| Compound | Symmetry | Case | Method | Remark | Result |
|---|---|---|---|---|---|
| In3AlSb4 | R3m | +3% biaxial strain in the (0001) plane | PBEsol | - | strain-induced change in total energy 16.35 meV/atom; average of the two in-plane principal stresses (tension taken as positive) 2.520 GPa |
| 2H-SiC | P63mc | +1.5% biaxial strain in the (0001) plane, other dimensions held | PBE | - | strain-induced change in total energy 8.242 meV/atom; average of the two in-plane principal stresses (tension taken as positive) 8.334 GPa |
| Y3Pd4 | R-3 | +4.5% uniaxial strain along [0001], other dimensions held | MEAM (force field) | - | strain-induced change in total energy 23.78 meV/atom; σ (uniaxial, tension positive) 7.866 GPa |
| CdIn2SnSb4 | Cm | -0.75% equibiaxial strain in (001) | PET-OMAD-S (machine-learned potential) | - | strain-induced change in total energy 0.779 meV/atom; average of the two in-plane principal stresses (tension taken as positive) -0.505 GPa |
| B2PN | - | free-standing 2D crystal, uniaxial ε = +0.8% along the shortest lattice translation | PET-MAD-S 1.6 (machine-learned potential) | - | strain-induced change in total energy 0.880 meV/atom; uniaxial stress (tension positive) 1.103 N/m |
| Zn2SSe | P3m1 | -1% biaxial strain in the (0001) plane | PBE | - | strain-induced change in total energy 2.123 meV/atom; average of the two in-plane principal stresses (tension taken as positive) -1.332 GPa |
| Ag3Ni2In | P-6m2 | +1% equibiaxial strain in (0001) | r2SCAN | doubtful | strain-induced change in total energy 1.648 meV/atom |
| InP | - | +1.2% [110]/[001] shear strain | Vashishta (force field) | - | strain-induced change in total energy 0.421 meV/atom; shearing stress (τ) 0.443 GPa |
| ZnS | P3m1 | +4.5% [1-100]/[11-20] shear strain | PBE | - | strain-induced change in total energy 4.298 meV/atom; shearing stress (τ) 1.544 GPa |
| In6N2As3Sb | P3m1 | -2% axial strain in the [11-20] direction | PET-OMat-S (machine-learned potential) | - | strain-induced change in total energy 1.584 meV/atom; σ (uniaxial, tension positive) -0.959 GPa |
| GaS | - | sheet, +1.5% biaxial strain in its plane | CHGNet 0.3.0 (machine-learned potential) | - | strain-induced change in total energy 2.305 meV/atom; mean in-plane 2D stress (positive = tensile) 0.781 N/m |
| Zn4GeSiO8 | I-4 | +2% uniaxial strain along [110], other dimensions held | r2SCAN | - | strain-induced change in total energy 2.897 meV/atom; σ (uniaxial, tension positive) 4.014 GPa |
| ZrSnSe4 | P-3m1 | +1.2% equibiaxial strain in (0001) | MACE-MPA-0+D3(BJ) (machine-learned potential) | - | strain-induced change in total energy 2.692 meV/atom; average of the two in-plane principal stresses (tension taken as positive) 1.391 GPa |
| β-Ge3N4 | - | biaxially strained by -3.6% in the (0001) plane, cell otherwise fixed | WC | - | strain-induced change in total energy 44.97 meV/atom; average of the two in-plane principal stresses (tension taken as positive) -17.07 GPa |
| TiSi2O6 | C2 | -0.75% biaxial strain in the (001) plane | rigid-ion Morse (force field) | - | strain-induced change in total energy 0.331 meV/atom; average of the two in-plane principal stresses (tension taken as positive) -0.491 GPa |
| Al3P2As | Imm2 | under uniaxial strain of +2% in the [001] direction, other dimensions fixed | GFN1-xTB (tight binding) | - | strain-induced change in total energy 2.657 meV/atom; σ (uniaxial, tension positive) 1.959 GPa |
| MgHf2O5 | Cmcm | under uniaxial strain of +2.25% in the [001] direction, other dimensions fixed | PET-OMat-S (machine-learned potential) | - | strain-induced change in total energy 4.974 meV/atom; σ (uniaxial, tension positive) 5.188 GPa |
| GeSi2 | Cm | +0.75% axial strain in the [001] direction | PET-OMat-S (machine-learned potential) | - | strain-induced change in total energy 0.449 meV/atom; σ (uniaxial, tension positive) 0.902 GPa |
| CuPt-ordered Ga0.5Al0.5As | R3m | +3% axial strain in the [1-100] direction | GFN1-xTB (tight binding) | - | strain-induced change in total energy 4.877 meV/atom; σ (uniaxial, tension positive) 2.296 GPa |
| Nb5N6 | P6_3/mcm | -2.4% equibiaxial strain in (10-10) | PBE | doubtful | strain-induced change in total energy 22.94 meV/atom |
| In2Ga2AsSb3 | Cm | +0.5% biaxial strain in the (001) plane | PET-OMat-S+D3(BJ) (machine-learned potential) | - | strain-induced change in total energy 0.409 meV/atom; average of the two in-plane principal stresses (tension taken as positive) 0.413 GPa |
| HfSn3S3Se5 | Pm | -1.5% equibiaxial strain in (001) | SevenNet-0+D3(BJ) (machine-learned potential) | - | strain-induced change in total energy 3.727 meV/atom; average of the two in-plane principal stresses (tension taken as positive) -1.686 GPa |
| HfSn3S8 | - | free-standing 2D crystal, in-plane strain: +2%, biaxial | PBE | - | strain-induced change in total energy 7.629 meV/atom; mean in-plane 2D stress (positive = tensile) 1.508 N/m |
| Cd8Se3Te5 | Pm | -3.6% uniaxial strain along [010] | MACE-MPA-0+D3(BJ) (machine-learned potential) | - | strain-induced change in total energy 4.706 meV/atom; σ (uniaxial, tension positive) -1.285 GPa |